At the r²SCAN level, vacant O site near the boundary between non-crystalline HfO2 and non-crystalline InGa3Zn2O8 (1.4 Å into the amorphous InGa3Zn2O8 from interface 1, total charge +1, reaction: H in the O vacancy → the vacancy + H on a nearby anion) (remark: one path at one site in one model; not checked against measurements) shows a barrier for the forward reaction of 0.77 eV, a barrier height for the reverse reaction of 1.32 eV and an energy of the final state relative to the initial state of -0.55 eV.
At the ωB97X-D3(BJ) level, gaseous SnMe3(Me-amd) (name: (N,N'-dimethylacetamidinato)trimethyltin) shows a Hirshfeld charge on Sn of 0.56 e, a least positive Hirshfeld group charge among the methyl ligands of -0.15 e, a most positive methyl ligand charge (Hirshfeld) of -0.12 e and a Hirshfeld charge on the N,N'-dimethylacetamidinato ligand of -0.17 e.
According to harmonic transition-state theory on RPBE//rev-vdW-DF2, the reaction Ti(N(CH3)2)2* + H* → Ti(N(CH3)2)* + HN(CH3)2* on Si-terminated C54-TiSi2(111) (remark: the saddle is only one stage's, and another may be higher; DFT didn't follow the whole path) has a log₁₀(k1/s⁻¹), forward step, per site with θ = 1 for each adsorbed reactant, T = 200 °C of 3.4, a log₁₀(k1/s⁻¹), forward step, per site with θ = 1 for each adsorbed reactant, T = 300 °C of 5.3, a log₁₀(k1/s⁻¹), forward step, per site with θ = 1 for each adsorbed reactant, T = 400 °C of 6.6 and a log10(k_rev/s⁻¹) at 300 °C, per site at unit coverages of 2.5.
According to B2GP-PLYP-D3(BJ)//ωB97X-D3(BJ), the gas-phase dissociative ionization e⁻ + Co(CO)(NO) → Co(CO) + NO⁺ + 2 e⁻ (remark: not checked against measurements) has a thermodynamic threshold (T = 0 K) of 11.26 eV.
At the PBE0-D3(BJ)//ωB97X-D3(BJ) level, the gas-phase dissociation COBr → CBr + O (remark: not checked against measurements) shows a bond dissociation energy at 0 K of 7.57 eV.
According to HSE06-D3(BJ)//r2SCAN+rVV10, the reaction O-H* + Hf(OtBu)4 → O-Hf(OtBu)3* + tBuOH (Hf(OtBu)4 = tetrakis(tert-butoxo)hafnium) at a full inhibitor layer of butanethiol (bound by BuSH + OH* → C4H9S* + H2O; 3.3 per nm²) on amorphous HfO2 with 6.7 OH per nm² (1.19 nm² cell) (remark: not checked against measurements; a surface atom is drawn up, over an unknown barrier; an unconfirmed saddle; crowded by its periodic images; one patch of a glass that a learned potential made) has an activation barrier from the adsorbed state of 1.62 eV.
At the r2SCAN+rVV10 level, SiH3(NEt2) adsorbed on hydroxylated monoclinic ZrO2(-111), with 4.5 bridging OH per nm² (undissociated, 0.75 molecules/nm²) (remark: a bond of the surface opens) shows a minimum N-Zr distance between adsorbate N and surface Zr of 2.53 Å, a minimum H-Zr distance between adsorbate H and surface Zr of 2.01 Å, a minimum Si-O distance between adsorbate Si and surface O of 1.79 Å, a maximum change in Si–H bond length upon adsorption of 0.215 Å, a maximum change in Si–N bond length upon adsorption of 0.153 Å and a maximum change in C–N bond length upon adsorption of 0.024 Å.
According to HSE06 on r2SCAN geometries, a Ga atom (bonded to 5 O; 2.53 Å from the defect) at interstitial H (charge +1; as a hydroxyl; nearest metals Ga at 2.2 Å, Ga at 2.5 Å, Ga at 2.7 Å, In at 2.8 Å and Ga at 3.3 Å) in amorphous In-Ga-Zn-O (In:Ga:Zn = 2:2:1) (remark: such values missed their lab check; a learned potential made the glass; the sign means little, as η is near 1) has a C_Q(⁷¹Ga) of 11.7 MHz.